Calculated properties

- wurtzite AlN in P63mc, B on Al's site next to Zr on Al's site, charge -1, spin 1, about Cs symmetry, nucleus: Al with 4 N at 1.90 to 1.91 Å, 2.97 Å from the atom with the most spin, mean of 2 alike: HSE06 hybrid DFT (remark: sensitive to the k-mesh) ²⁷Al nuclear quadrupole coupling constant (NQCC) 3.93 MHz, η 0.68, atomic spin population (Voronoi partitioning) 0.112 electrons, s-projected spin magnetization within the atom's PAW sphere 0.003 electrons, integrated p spin density inside the atomic PAW sphere 0.013 electrons, d-orbital spin population in the atom's PAW sphere 0.011 electrons
- sapphire (Al2O3), pair made of Cl at the O position and Zr at the Al position (Cl(O)–Zr(Al)), charge +1, spin 1/2, about C1 symmetry, nucleus: Al with 5 O at 1.77 to 2.03 Å and 1 Cl at 2.13 Å, 4.09 Å from the atom with the most spin: DD-PBE0 on HSE06 geometries (remark: the sign means little, as η is near 1) ²⁷Al nuclear quadrupole coupling constant (NQCC) -5.68 MHz